DFT results

1. BaCa2Mg2In2 (space group R-3m), tin dopant on an indium site (SnIn), substitution level 1/8: MS0 (remark: doubtful: it includes the strain energy of another functional's geometry) substitutional energy -0.69 eV
2. BaCaLa2Rh (space group P2/m), scandium dopant on a calcium site (ScCa), substitution level 1/6: HSE06 substitutional energy 0.20 eV
3. TiMo2TaSi4 (space group Pmm2), W substituting for Mo (next to 2 Mo, 6 Si and 4 Ta), 1 in 8: OFR2 (remark: doubtful: it includes the strain energy of another functional's geometry) substitutional energy 0.37 eV
4. reidite (ZrSiO4), hydrogen dopant on an oxygen site (HO), substitution level 1/16: r2SCAN substitutional energy 6.22 eV